Calculated properties

When a neutral Bi vacancy in La2BiO2 (I4/mmm) (25-atom cell, from the pure elements) is calculated with DFT (r2SCAN), the formation energy is 1.34 eV.

When PdPtGe2 (No. 31) is calculated with LAK (remark: doubtful: it includes the strain energy of another functional's geometry), the excess enthalpy over a mechanical mixture of Pnma PtGe and Pnma PdGe is -17.62 meV per atom.

We ran DFT-PBEsol on wurtzite AlSb and found that its lattice parameter a is 4.348 Å, its cell parameter along the c axis is 7.160 Å, its density ρ is 4.213 g/cm3, its ⟨dNN⟩ is 2.668 Å and its average distance between Sb and its 4 nearest neighbours is 2.670 Å. As measured, AlSb (cubic, F-43m) has a density of 4.26 g/cm³ (298 K).

We ran DFT-PBEsol on La2YH6F3 (No. 166) and found that its Hill-averaged shear modulus GH is 25.76 GPa, its VRH Young's modulus is 68.06 GPa, its highest phonon frequency at q = 0 for the cell used in the calculation is 1256 cm-1 and its excess enthalpy over a mechanical mixture of P6/mmm LaH2F and P6/mmm YH2F is 4.787 meV per atom.

We ran DFT-PBE on a neutral bromine vacancy in ordered Cs0.75Rb0.25Br0.5I0.5 (No. 166) (32 atoms per supercell, pure elements as reference) (remark: doubtful: it includes the strain energy of another functional's geometry) and found that its formation energy is 4.07 eV.

When B4PN3 (No. 8) is calculated with GFN1-xTB (tight binding), the bulk elastic modulus is 287 GPa.

We ran DFT-PBE on the (0 1 0) Fe2CoNi surface (No. 8) (t_film = 6.3 Å) and found that its DOS near EF (about ±0.2 eV) is 0.995 states/eV per atom, its spin polarization around the Fermi energy is -65.49 % and its largest atomic spin magnetic moment is 2.913 μ_B.

We ran DFT (r2SCAN) on a neutral oxygen vacancy (next to 2 Hf) in ordered BaHf0.5Zr0.5O3 (No. 123) (30 atoms per supercell, pure elements as reference) and found that its formation energy is 7.09 eV.

We ran EAM (force field) on the (1 1 0) Fe2CoPd surface (No. 123) (t_film = 3.8 Å) and found that its surface formation energy is 1.76 J/m2.

We ran DFT-PBEsol on Li3AlGa2O6 (C2/m) and found that its density ρ is 4.560 g/cm3, its ⟨dNN⟩ is 1.985 Å, its lattice parameter a is 4.989 Å, its length of lattice vector b is 8.640 Å, its cell parameter along the c axis is 5.068 Å and its conventional unit cell angle β is 109.2 °.

We ran DFT-PBEsol on HfTi2Co3Ge2Si (No. 6) and found that its DOS near EF (about ±0.4 eV) is 0.722 states/eV per atom and its excess enthalpy over a mechanical mixture of P3 Ti3Co3Ge2Si and P3 Hf3Co3Ge2Si is 1.118 meV per atom.

When the (0 0 1) rutile SnO2 surface (No. 136) (t_film = 9.6 Å) is calculated with DFT-PBEsol, the E_vac − E_CBM is 5.98 eV. Measurements on SnO2 (P42/mnm) find an electron affinity of 4.5 eV.

We ran PBE+D2 on MoSeTe (P-3m1) and found that its V/N is 22.8 Å³/atom.

We ran PET-OMat-S (machine-learned potential) on a neutral Si vacancy (next to 9 Si, 1 Ti, 1 W and 3 Zr) in ZrTiWSi6 (P2) (36-atom cell, from the pure elements) and found that its formation energy is 1.77 eV.

We ran GLLB-SC on the (11-20) CuPt-ordered GaP0.5As0.5 surface (No. 160) (t_film = 5.9 Å) and found that its theoretical minimum direct band gap is 1.183 eV. Experiment gives GaP0.5As0.5 (alloy, F-43m) a smallest direct gap of 2.04 eV (polycrystal, 1e+17 carriers per cm³, 300 K, electroreflectance).

We ran DFT (r2SCAN) on the (10-10) VMoN2 surface (No. 194) (t_film = 12.1 Å) and found that its work function φ is 4.64 eV.

When the (0 0 1) bcc Cr surface (t_film = 7.0 Å) is calculated with DFT (LDA) (remark: doubtful: it includes the strain energy of another functional's geometry), the surface formation energy is 4.42 J/m2. As measured, Cr (bcc, Im-3m) has a mean surface energy of 2.2 J/m².

We ran DFT-PBE on the (1 1 0) MnCo3 surface (No. 47) (t_film = 8.1 Å) and found that its ⟨dNN⟩ is 2.425 Å, its height difference between the highest and lowest nuclei in the film is 7.028 Å and its closest atom–atom distance is 2.390 Å.

We ran PET-OMAD-S (machine-learned potential) on Zr3SnO8 (R-3) and found that its bulk elastic modulus is 216 GPa.

We ran DFT-PBEsol on the (11-20) WC-type TaN surface (t_film = 5.9 Å) and found that its work function φ is 4.45 eV. Experiment gives TaN (phase not stated) a work function of 4.3 eV (film, approximate, gate metal).

When neutral antisite zirconium on the hafnium sublattice in ordered Hf0.5Zr1.5NbN3 (No. 187) (48 atoms per supercell, pure elements as reference) is calculated with DFT (r2SCAN), the formation energy is 0.00 eV.

We ran DFT-PBEsol on a zinc-on-indium substitution in chalcopyrite CuInSe2 (1 of 8 replaced) and found that its substitutional energy is 0.02 eV.

When NbAsP (No. 12) is calculated with optB88-vdW, the DOS near EF (about ±0.4 eV) is 0.165 states/eV per atom.

When the (11-20) rhombohedral LiNbO3 surface (No. 161) (t_film = 10.3 Å) is calculated with DFT-PBEsol, the E_vac − E_CBM is 3.86 eV. Experimentally, LiNbO3 (R3c) has an electron affinity of 1.5 eV.